- Fr2NiP2 in No. 63: r2SCAN+rVV10 m*h,∥c 0.93 mₑ, mh* (∥ a) 18 mₑ
- Hf4ZnAl in No. 12: r2SCAN meta-GGA absorption cross section per unit volume of a small sphere in water from 400 to 700 nm 11 μm²/μm³, absorption cross section per unit volume of a small sphere in water from 700 to 1350 nm 4.4 μm²/μm³
- 75R-SiC: r2SCAN meta-GGA formation energy relative to the convex hull 0.0 meV/atom, E_coh 6.44 eV atom⁻¹, calculated density 3.22 g cm⁻³ [experimental value: density = 3.21 g/cm³ (75R); SiC (phase not stated): cohesive energy = 1230 kJ/mol (enthalpy of atomization)]
- ZnPdO3 in R-3: r2SCAN meta-GGA electron effective mass 1.60 mₑ
- Cr3Ni12Cu in No. 123: r2SCAN meta-GGA cell volume per atom 10.9 Å3/atom
- Sr2CuAsN in P21/m: r2SCAN meta-GGA occupation n_3d per Cu atom 9.6, centre of gravity of the occupied Cu 3d states with respect to the Fermi energy -2.97 eV, occupation n_4s per As atom 1.8, centre of gravity of the occupied As 4s states with respect to the Fermi energy -10.25 eV, occupation n_4p per As atom 4.5, centre of gravity of the occupied As 4p states with respect to the Fermi energy -1.95 eV
- Bi2Si3O9 in P63/m: r2SCAN meta-GGA K/G 1.26, longitudinal acoustic velocity 4.64 km s⁻¹, vt 2.88 km s⁻¹, mean sound speed 3.17 km s⁻¹, Debye temperature TD 394 K, minimum lattice thermal conductivity κ_min 1.0 W/m·K
- ZnBeSe2 in No. 122: r2SCAN meta-GGA K/G 1.74, longitudinal acoustic velocity 5.11 km s⁻¹, vt 2.91 km s⁻¹, mean sound speed 3.24 km s⁻¹, Debye temperature TD 356 K, minimum lattice thermal conductivity κ_min 0.83 W/m·K
- LaPt2SbAs in P4/nmm: r2SCAN meta-GGA occupation n_5d per La atom 2.1, centre of gravity of the occupied La 5d states with respect to the Fermi energy -2.95 eV, occupation n_4f per La atom 0.2, centre of gravity of the occupied La 4f states with respect to the Fermi energy -1.98 eV, occupation n_5d per Pt atom 9.0, centre of gravity of the occupied Pt 5d states with respect to the Fermi energy -3.86 eV
- Mg3TaRh4 in R-3m: r2SCAN meta-GGA bulk modulus B0 158 GPa
- Hf4WIn3 in No. 123: r2SCAN meta-GGA principal component of the electric field gradient at the tungsten site 34.8 ×10²¹ V/m², tungsten electric field gradient (EFG) asymmetry parameter 0.00
- ZrFePt2 in No. 139: r2SCAN meta-GGA plasma frequency 4.95 eV, r.m.s. Fermi speed 5.71 ×10⁵ m/s, bulk resistivity × electron mean free path 12.4 ×10⁻¹⁶ Ω m², lowest plasma frequency ωp 4.55 eV, ωp,max 5.67 eV, figure of merit ρλ along the optimal transport axis 10.4 ×10⁻¹⁶ Ω m²
- GdPaMn4Si4 in No. 123: r2SCAN meta-GGA average volume of gadolinium atoms by Bader partitioning 17.1 Å³, average volume of protactinium atoms by Bader partitioning 21.0 Å³, average volume of manganese atoms by Bader partitioning 13.2 Å³, average volume of silicon atoms by Bader partitioning 19.0 Å³
- Y2RhSn2 in C2/m, 119Sn Mössbauer spectrum: r2SCAN meta-GGA average Mössbauer isomer shift (IS) referenced to CaSnO3 or SnO2 1.76 mm/s
- HfZn5 in P-62m: r2SCAN meta-GGA ε2^inter(0.5 eV) 55, ε2^inter(0.75 eV) 39, ε2^inter(1 eV) 32, ε2^inter(1.25 eV) 28, ε2^inter(1.5 eV) 23, ε2^inter(2 eV) 24
- NaLa5Se8 in No. 82: r2SCAN+rVV10 electron effective mass 0.77 mₑ